Computed values

- gaseous CH2, name: methylene: binary-encounter-Bethe (BEB) theory on Hartree-Fock orbitals with an ωB97M-V threshold (remark: not checked against measurements) total electron-impact ionization cross section at 12 eV 0.105 Å², total electron-impact ionization cross section at 15 eV 0.401 Å², total electron-impact ionization cross section at 20 eV 0.964 Å², total electron-impact ionization cross section at 30 eV 1.86 Å², total electron-impact ionization cross section at 50 eV 2.60 Å², total electron-impact ionization cross section at 70 eV 2.75 Å²
- gaseous SnOF2, name: difluorooxotin: binary-encounter-Bethe (BEB) theory on Hartree-Fock orbitals with an ωB97M-V threshold (remark: not checked against measurements) total electron-impact ionization cross section at 12 eV 0.0663 Å², total electron-impact ionization cross section at 15 eV 0.431 Å², total electron-impact ionization cross section at 20 eV 1.37 Å², total electron-impact ionization cross section at 30 eV 3.37 Å², total electron-impact ionization cross section at 50 eV 5.36 Å², total electron-impact ionization cross section at 70 eV 6.12 Å²
- gaseous AlH2Cl, name: chlorodihydridoaluminium: binary-encounter-Bethe (BEB) theory on Hartree-Fock orbitals with an ωB97M-V threshold (remark: not checked against measurements) total electron-impact ionization cross section at 12 eV 0.114 Å², total electron-impact ionization cross section at 15 eV 1.02 Å², total electron-impact ionization cross section at 20 eV 2.96 Å², total electron-impact ionization cross section at 30 eV 5.30 Å², total electron-impact ionization cross section at 50 eV 6.85 Å², total electron-impact ionization cross section at 70 eV 6.95 Å²
- gaseous RuOCl4, name: tetrachlorooxoruthenium: binary-encounter-Bethe (BEB) theory on Hartree-Fock orbitals with an ωB97M-V threshold (remark: not checked against measurements; Hartree-Fock's electronic state may differ from DFT's) total electron-impact ionization cross section at 12 eV 0.132 Å², total electron-impact ionization cross section at 15 eV 1.42 Å², total electron-impact ionization cross section at 20 eV 5.10 Å², total electron-impact ionization cross section at 30 eV 10.5 Å², total electron-impact ionization cross section at 50 eV 15.3 Å², total electron-impact ionization cross section at 70 eV 16.4 Å²
- gaseous SnHCl3, name: trichlorohydridotin: binary-encounter-Bethe (BEB) theory on Hartree-Fock orbitals with an ωB97M-V threshold (remark: not checked against measurements) total electron-impact ionization cross section at 12 eV 0.0215 Å², total electron-impact ionization cross section at 15 eV 1.31 Å², total electron-impact ionization cross section at 20 eV 4.66 Å², total electron-impact ionization cross section at 30 eV 8.98 Å², total electron-impact ionization cross section at 50 eV 12.3 Å², total electron-impact ionization cross section at 70 eV 12.8 Å²
- gaseous Si(OH)3(OEt), name: ethoxytrihydroxysilane: binary-encounter-Bethe (BEB) theory on Hartree-Fock orbitals with an ωB97M-V threshold (remark: not checked against measurements) total electron-impact ionization cross section at 12 eV 0.111 Å², total electron-impact ionization cross section at 15 eV 0.676 Å², total electron-impact ionization cross section at 20 eV 3.15 Å², total electron-impact ionization cross section at 30 eV 7.71 Å², total electron-impact ionization cross section at 50 eV 12.2 Å², total electron-impact ionization cross section at 70 eV 13.6 Å²
- gaseous WSF4, name: tetrafluorosulfidotungsten: binary-encounter-Bethe (BEB) theory on Hartree-Fock orbitals with an ωB97M-V threshold (remark: not checked against measurements; Hartree-Fock's electronic state may differ from DFT's) total electron-impact ionization cross section at 12 eV 0.0616 Å², total electron-impact ionization cross section at 15 eV 0.671 Å², total electron-impact ionization cross section at 20 eV 1.95 Å², total electron-impact ionization cross section at 30 eV 5.08 Å², total electron-impact ionization cross section at 50 eV 8.28 Å², total electron-impact ionization cross section at 70 eV 9.50 Å²
- gaseous N2H2, name: diazene: binary-encounter-Bethe (BEB) theory on Hartree-Fock orbitals with an ωB97M-V threshold (remark: not checked against measurements) total electron-impact ionization cross section at 12 eV 0.169 Å², total electron-impact ionization cross section at 15 eV 0.488 Å², total electron-impact ionization cross section at 20 eV 1.20 Å², total electron-impact ionization cross section at 30 eV 2.46 Å², total electron-impact ionization cross section at 50 eV 3.67 Å², total electron-impact ionization cross section at 70 eV 4.04 Å²
- gaseous ZnCl2(C2H4), name: dichloro(ethylene)zinc: binary-encounter-Bethe (BEB) theory on Hartree-Fock orbitals with an ωB97M-V threshold (remark: not checked against measurements) total electron-impact ionization cross section at 12 eV 0.165 Å², total electron-impact ionization cross section at 15 eV 1.77 Å², total electron-impact ionization cross section at 20 eV 4.81 Å², total electron-impact ionization cross section at 30 eV 9.06 Å², total electron-impact ionization cross section at 50 eV 12.7 Å², total electron-impact ionization cross section at 70 eV 13.5 Å²
- gaseous BH3(NCMe), name: (acetonitrile)trihydridoboron: binary-encounter-Bethe (BEB) theory on Hartree-Fock orbitals with an ωB97M-V threshold (remark: not checked against measurements) total electron-impact ionization cross section at 12 eV 0.548 Å², total electron-impact ionization cross section at 15 eV 1.44 Å², total electron-impact ionization cross section at 20 eV 3.35 Å², total electron-impact ionization cross section at 30 eV 6.33 Å², total electron-impact ionization cross section at 50 eV 8.74 Å², total electron-impact ionization cross section at 70 eV 9.23 Å²
- gaseous YCl3(OMe2), name: trichloro(dimethyl ether)yttrium: binary-encounter-Bethe (BEB) theory on Hartree-Fock orbitals with an ωB97M-V threshold (remark: not checked against measurements; Hartree-Fock's electronic state may differ from DFT's) total electron-impact ionization cross section at 12 eV 0.141 Å², total electron-impact ionization cross section at 15 eV 2.58 Å², total electron-impact ionization cross section at 20 eV 7.04 Å², total electron-impact ionization cross section at 30 eV 13.3 Å², total electron-impact ionization cross section at 50 eV 18.5 Å², total electron-impact ionization cross section at 70 eV 19.6 Å²
- gaseous ZnMe(O2CH), name: (formato)(methyl)zinc: binary-encounter-Bethe (BEB) theory on Hartree-Fock orbitals with an ωB97M-V threshold (remark: not checked against measurements) total electron-impact ionization cross section at 12 eV 0.169 Å², total electron-impact ionization cross section at 15 eV 0.803 Å², total electron-impact ionization cross section at 20 eV 2.59 Å², total electron-impact ionization cross section at 30 eV 5.61 Å², total electron-impact ionization cross section at 50 eV 8.55 Å², total electron-impact ionization cross section at 70 eV 9.53 Å²